Calculated properties

Q: What does rMS-RPBEl give for the In(Si) defect in Sc5Si3 (space group P63/mcm, No. 193) (substitution level 1/12)?
A: The average DOS within approximately ±0.4 eV of the Fermi level is 0.640 states/eV per atom.

Task: estimate the PBEsol result for the Ru(Pt) defect in L12 Fe3Pt (space group Pm-3m, No. 221) (substitution level 1/8).
Answer: substitution energy 1.2 eV

Task: estimate the r²SCAN result for RhCu3 (space group I4/mmm, No. 139).
Answer: atomic volume 12 A^3/atom

Q: What does rMS-RPBEl give for MgCd3HgTe5 (space group Cm) (remark: doubtful: it includes the strain energy of another functional's geometry)?
A: The formation enthalpy is -0.5 eV atom⁻¹.

Task: estimate the r2SCAN+D3(BJ)-ATM result for the V(Al)[0] defect (site 2 of 3) in CaCu6Al6 (space group C2/m, No. 12) (26-atom supercell, referenced to the pure elements).
Answer: defect formation energy 2.0 eV

Q: What does HSE06 give for the Se(As) defect in Ga4NP2As (space group P-4m2, No. 115) (substitution level 1/4)?
A: The theoretical max. energy gap near EF is 0.882 eV and the theoretical HOMO-LUMO gap is 0.000 eV.

Task: estimate the HISS result for the Mg4PdZn2(0001) surface (space group R-3m, No. 166) (d_slab = 14.4 Å).
Answer: average DOS within approximately ±0.2 eV of the Fermi level 0.307 states/eV per atom

Task: estimate the HSE06 result for the (001) surface of BeP2 (space group P21/c) (3.4 Å film).
Answer: E_vac − E_VBM 5.8 eV

Q: What does DD-RSH-CAM give for the Ir(V) defect in zircon-type lutetium orthovanadate (substitution level 1/6)?
A: The theoretical HOMO-LUMO gap is 3.618 eV.

Q: What does revTPSS give for the Sr2PdO3(010) surface (space group Immm, No. 71) (d_slab = 8.0 Å)?
A: The E_vac − E_VBM is 3.2 eV.

Q: What does HSE12s+SOC give for ScPtAl (space group Pnma, No. 62)?
A: The average DOS within approximately ±0.4 eV of the Fermi level is 0.391 states/eV per atom.

Task: estimate the r²SCAN result for the V(Th)[0] defect in RaThN2 (space group P63/mmc, No. 194) (32-atom host supercell).
Answer: average outward displacement of the defect's nearest neighbors 0.357 angstrom and largest displacement magnitude among host-lattice atoms 0.357 angstrom